DFT results

With HSE, we obtain for an ordered GeS$_{0.2}$Te$_{0.8}$(010) slab in Cm, No. 8 (6.1 Å thick film) (remark: doubtful) a calculated direct band gap of 0.768 eV.
With LDA, we obtain for a neutral Te antisite on the Se site (site 1 of 5) in Mo$_2$W$_2$Se$_5$Te$_3$ in Cm, No. 8 (relative to the pure elements, supercell of 24 atoms) (remark: doubtful: it includes the strain energy of another functional's geometry) a formation energy of 0.60 eV.
Calculations on GaTa$_2$Sc$_2$As in F222, No. 22 with GGA-PBE (remark: without LO-TO splitting) yield a maximum zone-center phonon frequency (no LO-TO splitting) of 289 cm⁻¹.
With BLYP, we obtain for a neutral vacancy on the W sublattice in WTa in Pm$\bar{3}$m, No. 221 (32-site supercell) a D(E) averaged from about 0.4 eV below to about 0.4 eV above E$_F$ of 0.766 states/eV per atom.
Calculations on a cinnabar HgTe(10$\bar{1}$0) slab (6.5 Å thick film) with PET-OMAD-S (machine-learned potential) yield an E$_{surf}$ of 0.23 J/m^2.
Calculations on Zn$_3$Cd$_2$S$_3$Se$_2$ in R3m, No. 160 with PET-OMat-S (machine-learned potential) (remark: without LO-TO splitting) yield a maximum zone-center phonon frequency (no LO-TO splitting) of 315 cm⁻¹.
With r²SCAN, we obtain for a 2D sheet of HfTeS (remark: doubtful: the cell and its end members may not have kept one structure) a ΔE$_{mix}$ vs. isostructural 2D HfS$_2$ and 2D HfTe$_2$ of 20.68 meV/atom.
With r²SCAN, we obtain for TiNbO4 in Pnc2 a total magnetic moment per atom of 0.17 Bohr magnetons per atom.
With HSE06@PBE, we obtain for the (100) surface of InGa2PAs2 in Imm2 (4.1 Å film) a valence band maximum below the vacuum level of 5.71 eV.
With GGA-PBE, we obtain for an AlPdTiAs(100) slab in Pmn2$_1$, No. 31 (3.6 Å thick film) (remark: doubtful: the gap is so narrow that the bands may be crossed or inverted) a calculated direct band gap of 0.222 eV.
Calculations on fcc Ir in Fm-3m with GGA-PBEsol yield a D(E) averaged from about 0.2 eV below to about 0.2 eV above E$_F$ of 0.895 states/eV per atom and an average band velocity magnitude at E$_F$ of 8.040 10⁵ m/s.
With SevenNet-0 (machine-learned potential), we obtain for a neutral vacancy on the P sublattice in B3 AlP (supercell of 54 atoms, under aluminum-rich conditions) a formation energy of 2.55 eV.